First-principles data

* SiHCl2 on Si-terminated C54 TiSi2(111) with preadsorbed N(CH3)2 (3.7 nm⁻²), surface cell area 1.36 nm²: rev-vdW-DF2 (remark: the layer rearranges into a higher form than its reference, and a lower one may exist) net adsorbate charge (Bader partitioning of the electron density) -0.58 e, work-function difference between the surface with and without the adsorbate 0.70 eV, highest harmonic vibrational frequency of the adsorbate 2119 cm⁻¹
* solid Zn(hfac)2, ordered model of a disordered molecular solid, C2/c symmetry, primitive-cell Z = 4: r2SCAN-D4//rev-vdW-DF2 (remark: the same calculation in rev-vdW-DF2 missed its lab check on differences between like compounds; melting and decomposition are ignored; this method overstates metal-organics' vapor pressures, on average over tenfold; a very soft mode may overstate the entropy and pressure) log10 vapour pressure (Pa) at 25 °C -0.7, log10 vapour pressure (Pa) at 75 °C 2.0, log10 vapour pressure (Pa) at 125 °C 4.0, sublimation temperature T_sub at a vapour pressure of 1 mmHg 350 K
* BuSH adsorbed on bare Rh(111), 1.01 intact molecules per nm²: r2SCAN+rVV10 (remark: at best metastable, as a reacted form is lower in r2SCAN+rVV10) surface distortion energy 0.16 eV, adsorbate distortion energy 0.13 eV, interaction energy between the distorted adsorbate and distorted surface -2.28 eV, change in nonlocal dispersion energy on adsorption -0.62 eV
* moly disilicide [I4/mmm], C11b crystal, shear plane (110), shear direction [1-11], cell otherwise free to relax: DFT (PBEsol) (remark: not checked against measurements) engineering shear strain γm corresponding to the stress maximum 24.5 %
* the reaction SiHCl3* → SiHCl2* + Cl* on Si-terminated HfSi(210) (axes b < c < a): harmonic transition-state theory on optB88-vdW//rev-vdW-DF2 (remark: the same calculation in rev-vdW-DF2 missed its lab check on barriers; the barrier may be too low, as DFT didn't follow the whole path; it probably has a faster way to split) log10 of the forward rate constant in s⁻¹ at 200 °C 11.8, log10 of the forward rate constant in s⁻¹ at 300 °C 11.9, log10 of the forward rate constant in s⁻¹ at 400 °C 12.0, 300 °C reverse rate constant per site at unit coverages, log10(k/s⁻¹) 2.6, log10 of the reactive sticking coefficient at 300 °C 0.0
* diffusion of the pair of substitutional Al and a vacancy on Ti sites along the Σ5 (310)[001] symmetric tilt grain boundary in rock-salt TiN: DFT (PBEsol) (remark: not checked against measurements) migration energy along [001] 3.17 eV, migration energy along [1-30] 2.69 eV, minimum migration barrier over directions, relative to the bulk value -1.25 eV, migration barrier in the easiest direction minus the bulk's, plus the segregation energy -1.49 eV
* adsorbed AlH(CH3)Br on Al-terminated Al3Ta(110): detailed balance with unit sticking on rev-vdW-DF2 (remark: this method missed its lab check on binding energies) log10 of the desorption rate constant in s⁻¹ at 200 °C -3.5, log10 of the desorption rate constant in s⁻¹ at 300 °C 0.1, log10 of the desorption rate constant in s⁻¹ at 400 °C 2.7
* 4H-carborundum [P63mc], tantalum dopant on a silicon site, 4H, Si(k) site, q = +1, defect concentration 1×10²⁰ cm⁻³, free-carrier scattering neglected, directionally averaged: HSE06 (partly with r2SCAN force constants) + T-matrix and Boltzmann transport (remark: the same calculation in r2SCAN missed its lab check on dopants that give free carriers; the defect's scattering is probably a little low; from a small supercell, whose images affect the defect strongly) lattice thermal conductivity (T = 300 K, boundary mean free path Λb = 20 nm) 25.9 W m-1 K-1, lattice thermal conductivity (T = 300 K, boundary mean free path Λb = 100 nm) 53.6 W m-1 K-1, lattice thermal conductivity (T = 300 K, boundary mean free path Λb = 1000 nm) 80.4 W m-1 K-1
* an isolated pair of neutral Tc and Rh atoms, lowest electronic state found, relative to the separate atoms: scalar-relativistic r2SCAN (remark: not checked against measurements; r2SCAN's free Tc atom has a configuration that isn't the lowest in CCSD(T)) E_int at R = 1 Å 185.9 eV, E_int at R = 1.1 Å 111.2 eV, E_int at R = 1.2 Å 65.99 eV, E_int at R = 1.3 Å 38.34 eV, E_int at R = 1.4 Å 21.36 eV, E_int at R = 1.5 Å 11.12 eV
* gas-phase reaction MoCl5 + SiH3NHSiH3 → Mo(N(SiH3)2)Cl4 + HCl, second reactant: a molecular model of an imide bridge; surface modeled: silicon nitride: ωB97M-V//ωB97X-D3(BJ) (remark: not checked against measurements) reaction enthalpy ΔHr (298 K) -31.9 kJ mol⁻¹, Gibbs free energy of reaction at 100 °C and 1 bar -13.1 kJ mol⁻¹, Gibbs free energy of reaction at 200 °C and 1 bar -8.6 kJ mol⁻¹, Gibbs free energy of reaction at 300 °C and 1 bar -4.4 kJ mol⁻¹, Gibbs free energy of reaction at 400 °C and 1 bar -0.3 kJ mol⁻¹
* H/Si(111), reaction Ge2H6(g) + H* → GeH3* + GeH4(g) (exchange with a surface group; the molecule's Ge atom gives one of its own H atoms to the leaving group, and takes the surface's) at a surface Si atom, 1.15 nm² surface cell: r2SCAN+rVV10 (remark: the saddle covers only part of the step) ZPE contribution to the surface reaction barrier Ea, referenced to the adsorbed reactant -0.08 eV, zero-point vibrational contribution to the energy of the activated complex, relative to the separated reactants -0.06 eV
* alpha-aluminium oxide, hydrogen at an interstitial site, charge 0, spin 1/2, about S6 symmetry, nucleus: Al with 6 O at 1.85 to 1.97 Å, 5.51 Å from the atom with the most spin, mean of 6 alike: PBEsol on HSE06 geometries (remark: this charge is never the stable one; the isotropic part lacks core polarization) a_iso(²⁷Al) 2.15 MHz, axial hyperfine coupling constant b of ²⁷Al with A∥ = a + 2b 0.14 MHz
* indium gallium zinc oxide [P2/m], interstitial beryllium (Be_i) diffusion, with its cations ordered, path: the lowest for long-range travel along one line, charge +2: DFT (r2SCAN) (remark: not checked against measurements) Em 1.19 eV
* gas-phase reaction ZrEtCl3 → ZrHCl3 + C2H4: r2SCAN-D4//PBE0-D3(BJ) (remark: not checked against measurements) ΔrH(298 K) 150.2 kJ mol⁻¹
* O_i in a-In-Ga-Zn-O (In:Ga:Zn = 1:1:2), site with a peroxo group for q = 0, binding Ga (1.96 Å) and Zn (2.06 Å) through one O, Ga (1.88 Å) and Zn (1.93 Å) through the other: DFT (r2SCAN) (remark: a learned potential made the glass; not checked against measurements, and a related check on crystals missed; one site in one model) (0/2-) charge transition level above the VBM 0.12 eV
* Si2N2O on Si(001), Si dangling bond (backed by three Si, a centre of the Pb family) near the interface, 0.8 Å into the Si from interface 1, total charge 0, reaction: Si• + HF → Si-F + H: LC-ωPBE (remark: one path at one site in one model; the released atom ends up bonded, not free; an end point may not be fully relaxed; the path dips below its start; not checked against measurements) Ea (forward) 0.94 eV, energy of the final state relative to the initial state -1.20 eV
* amorphous In-Ga-Zn oxide (In:Ga:Zn = 1:3:6), Ga atom (neighbours O at 1.83, 1.84, 1.87 and 1.90 Å; nearest metal Zn at 2.96 Å; 2.39 Å from the defect) at interstitial H (charge 0; as H on metal; nearest metals Zn at 1.8 Å, Zn at 1.8 Å, Ga at 2.4 Å, Ga at 2.7 Å and Zn at 3.0 Å): LAK on r2SCAN geometries (remark: a learned potential made the glass; the structure isn't a minimum in HSE06; this form is never the stable one in HSE06) s-projected atomic spin population (PAW sphere) -0.002 electrons, α minus β p-electron population in the atom's PAW sphere -0.003 electrons, on-site d spin population (PAW sphere) 0.000 electrons
* the Σ49 (853)[-111] symmetric tilt grain boundary in fcc Ir: DFT (r2SCAN) (remark: not checked against measurements) ideal work of separation 4.57 J m-2
* DB_As + H (As back-bonded to 2 Ga and 1 In) near the Al2O3/In0.5Ga0.5As(110) interface, 1.0 Å into In0.5Ga0.5As from interface 2, bottom In0.5Ga0.5As (110) face / Al2O3: DFT (r2SCAN) (remark: one site in one model; one charge is only metastable; a lower structure may be missing; the same calculation in HSE06 missed its lab check) ε(0/-1) − E_VBM, In0.5Ga0.5As 1.14 eV
* amorphous In-Ga oxide (In:Ga = 1:5), O atom (bonded to 1 In and 2 Ga; 3.80 Å from the defect) at an O vacancy holding one H (charge -1; as H on metal; the missing O was bonded to 3 Ga; nearest metals Ga at 2.1 Å, Ga at 2.2 Å, Ga at 2.3 Å, Ga at 3.1 Å and Ga at 3.7 Å): DFT (r2SCAN) (remark: such values missed their lab check; a learned potential made the glass; metals trap two of the electrons, and in HSE06 such forms are almost never as stable as charge +1; includes a lasting rearrangement of the glass) NQCC C_Q for ¹⁷O 3.71 MHz, quadrupole asymmetry parameter η 0.65
* amorphous SiO2 with one OH group to six Si (modelled as Si36O75H6), reaction Si-O + H2O → Si-OH + H-O of one molecule with one Si-O bond, at one 1.62 Å bond picked as typical, with the attacked Si bonded to 4 O, and the leaving O to 2 Si at an angle of 142° to the bond: PBE0-D3(BJ) on r2SCAN+rVV10 geometries (remark: barely checked against measurements; the glass is a bond-switching model; probably about 0.2 eV too low, to judge by coupled cluster on molecules) transition-state energy relative to the gas-phase molecule and pristine glass 1.27 eV, Ea (from the molecule's lowest state next to the bond) 1.93 eV
* gaseous Ag(nacnac), nacnac: N,N'-dimethyl-2,4-pentanediiminato: PBE0-D3(BJ) Ag-N bond distance, center to ligand 2.121 angstrom, partial charge on the central Ag from IAO population analysis 0.65 e, QTAIM charge on the central Ag 0.54 e
* reaction Al(CH3CH(CH2)CH3)* + H* → Al* + CH3CH(CH3)CH3* on Al-terminated θ-CuAl2(001): harmonic transition-state theory on RPBE//rev-vdW-DF2 (remark: a lower minimum lies just before the saddle) log10 k_fwd (s⁻¹ per site, unit coverages) at 200 °C -1.7, log10 k_fwd (s⁻¹ per site, unit coverages) at 300 °C 0.8, log10 k_fwd (s⁻¹ per site, unit coverages) at 400 °C 2.5
* intermediate complex in the ligand exchange BCl3 + BH3 → BHCl2 + BH2Cl in the gas phase, singlet spin state, old bonds retained alongside the new: PW6B95-D3(BJ)//ωB97X-D3(BJ) (remark: not checked against measurements) enthalpy relative to the separated reactants at 298 K -48.4 kJ mol⁻¹
* Mo(110)/amorphous Al2O3/Mo(110) with an excess of 6.2 O atoms nm⁻², Mo atom (bonded to 1 O at 2.01 Å and 10 Mo at 2.62 to 3.25 Å; in the electrode's outer plane) in a stack: LAK ΔSCF on r2SCAN geometries (remark: atoms' shifts narrowly missed their lab check; one small model of the interface; the stack has a lower, rebuilt form) BE(Mo 3d5/2) from the Fermi level after calibration against a single measured line 228.22 eV, shift in Mo 3d binding energy from its average over the electrode's interior molybdenum atoms 0.11 eV
* the gas-phase dissociation HfCpCl2⁺ → HfCl2 + Cp⁺: ωB97M-V//ωB97X-D3(BJ) (remark: not checked against measurements) 0 K dissociation energy 6.14 eV
* Er dopant on the Al sublattice at the (10-10)-plane 180° domain wall in wurtzite AlN, IDB* zigzag wall, q = 0, 93 Å² of wall per defect: PBEsol on r2SCAN+rVV10 geometries (remark: not checked against measurements) energy of attraction between the defect and the domain wall (negative if they repel) 0.049 eV, unsigned energy difference of the defect between the two domains 0.000 eV
* *SiF3N(CH3)2 → *SiF2N(CH3)2 + *F on TaSi2(10-12) (Si-terminated): r2SCAN+rVV10//rev-vdW-DF2 (remark: the same calculation in rev-vdW-DF2 missed its lab check; DFT didn't follow the whole path) reaction barrier measured from the adsorbed reactant 0.55 eV, apparent activation barrier, referenced to the gas-phase reactant -0.10 eV
* monoclinic HfO2 [P21/c], Re on Hf's site, net spin 2 μB at charge +1 and 3 μB at charge 0: HISS (remark: a lower electronic state was found; the host also self-traps holes; such values missed their lab check) vertical emission energy for radiative capture of a hole by the defect in charge state 0 1.79 eV, vertical photoionisation energy for hole release from charge state +1 5.15 eV
* a regular Zn-O bond near the interface of amorphous HfO2 on amorphous InGaZnO4, 0.4 Å into the amorphous HfO2 from interface 1, total charge 0, reaction: Zn-O + H2 → Zn-H + H-O: hybrid DFT (HSE06) (remark: one path at one site in one model; the reactants have a lower arrangement; the products have a lower arrangement; not checked against measurements) energy of the final state relative to the initial state 0.33 eV
* amorphous SiO2 with a surface OH density of 4.1 nm⁻², O atom (bonded to C and Hf, and to Si of the surface) of intact adsorbed Hf(OMe)4, θ = 0.69 nm⁻²: r2SCAN ΔSCF on r2SCAN+rVV10 geometries (remark: its lab check passed, but had no case like this; one small patch, and a learned potential made the glass; the surface is metastable, as it has a lower form) oxygen 1s ionisation energy referred to the adsorbate-free surface's vacuum level after calibration against a single measured line 538.02 eV, O 1s relative binding energy (substrate line set to zero) -0.19 eV, initial-state contribution to the O 1s core-level shift relative to the substrate peak 0.18 eV, ΔBE_final(O 1s) vs. substrate peak -0.37 eV
* the gas-phase reaction Zn(OEt)2 → ZnH(OEt) + MeCHO: ωB97M(2)//PBE0-D3(BJ) (remark: not checked against measurements) ΔH^‡(298 K), single step 146.1 kJ mol⁻¹